First-principles data

Crystal & Case & Functional & Remark & Result \\
\hline
V_O + F near the interface of a-La$_2$O$_3$ on a-SiO$_2$ & 1.8 Å into the amorphous La2O3 from interface 1 & DFT-HSE06 & one site in one model; the defect moves or rebonds away from this site; a lower structure may be missing; includes a wider rearrangement of the stack; not checked against measurements & passivation reaction energy referenced to F$_2$ molecules, with the Fermi level at mid-gap of amorphous La$_2$O$_3$ (negative = exothermic) -4.35 eV; passivation reaction energy with HF as source and 1/2 H$_2$ as by-product, E$_F$ at mid-gap of amorphous La$_2$O$_3$ (negative if exothermic) -1.44 eV \\
V_O–2F complex near the Al$_2$O$_3$/cation-terminated In$_{0.5}$Ga$_{0.5}$As(001) interface & 0.1 Å into the In0.5Ga0.5As from interface 1, the upper cation-terminated (001) face of In0.5Ga0.5As against Al2O3 & DFT-HSE06 & one site in one model; a nearby site is lower; a lower state of another sort isn't counted; not checked against measurements & ΔE$_{rxn}$ for passivation at E$_F$ = (E$_C$ + E$_V$)/2 of In$_{0.5}$Ga$_{0.5}$As (molecular F$_2$ reservoir, negative = exothermic) -7.42 eV; passivation reaction energy (negative if exothermic) from 2 HF, releasing H2 (Fermi level at mid-gap of In0.5Ga0.5As) -1.61 eV \\
missing O atom with 2 F atoms added, near the boundary of monoclinic HfO$_2$(001) on amorphous SiO$_2$ & 0.7 Å into the monoclinic HfO2 from interface 1 & DFT-r2SCAN & one site in one model; not checked against measurements & passivation reaction energy (negative if exothermic) exchanging atoms with F2 molecules (Fermi level at mid-gap of monoclinic HfO2) -8.53 eV; passivation reaction energy (negative if exothermic) from 2 HF, releasing H2 (Fermi level at mid-gap of monoclinic HfO2) -2.90 eV \\